Simulation summary

compound; symmetry; case; functional; remark; result
CGe2Pb2Si3; C2; -; HSE06; -; formation energy 0.42 eV atom⁻¹
Ag2InSnSb2; R3m; -; PBEsol; -; density of electronic states g(E) within roughly 0.2 eV on either side of the Fermi level 0.429 states/eV per atom
PtSi2; Fm-3m; -; r2SCAN-L; -; V/N 16.2 Å³/atom
TaNbMo2P4; Pmm2; -; r²SCAN; -; V/N 15.1 Å³/atom
FrRbAg2Te2; P-3m1; -; PET-MAD-S 1.6 (machine-learned potential); -; lowest optical-branch frequency at the BZ center (negative for an imaginary mode) 32.10 1/cm
RuAuBi2O6; R3; -; HSE06; -; magnetic moment per atom 0.30 μB per atom
Li2MgGeTe4; I-4; +2% (001) biaxial strain; PBEsol; without LO-TO splitting; ω_max(Γ) 339 1/cm
AlNi3Pt4; I4/mmm; -; HSE06; -; calculated band gap 0.00 eV